DFT results

Within r2SCAN+U, Fe5CrO8 in No. 12 is found to have a net spin moment of 0.4 μB per atom. TcO(SeO3)·H2O in P21 was studied in DFT (r2SCAN), where its D_calc equals 4.13 g cm⁻³, its energy relative to the most stable decomposition products equals 77 meV per atom and its cohesive energy per atom equals 4.16 eV per atom. Within DFT (r2SCAN), Sr4Ca5Al8 in No. 187 is found to have a net spin moment of 0.0 μB per atom. Within hybrid DFT (HSE06), Cs3Au3As2 in No. 64 is found to have a calculated E_gap of 1.9 eV. La2NiCuZn2 in No. 26 was studied in DFT (PBE), where its bulk modulus B equals 64 GPa. Ba2PrBiO6 in P21/c was studied in DFT (PBE), where its formation energy from the elements equals -2.3 eV per atom. Cr(OH)2F·H2O in No. 4 was studied in r2SCAN+U+rVV10, where its D_calc equals 2.75 g cm⁻³ and its energy relative to the most stable decomposition products equals 49 meV per atom. Within DFT (PBE), LuSI in No. 166 is found to have a net spin moment of 0.0 μB per atom.